{"formula": "clean wurtzite ZnO(10-10)", "case": "surface Zn atom (bonded to 3 O, and to Cl of the adsorbate; level with the adsorbate-free surface's top heavy atom) beside reacted SiMe3Cl (split into C3H9Si (on O) and Cl (on Zn)), θ = 0.75 nm⁻²", "xc": "r2SCAN ΔSCF on r2SCAN+rVV10 geometries", "remark": "its lab check passed, but had no case like this; its calibration, in a metal, may not carry over; other products may be lower", "Zn 2p3/2 BE (vs. E_vac of the adsorbate-free surface, one-point calibration to experiment) [eV]": 1026.40}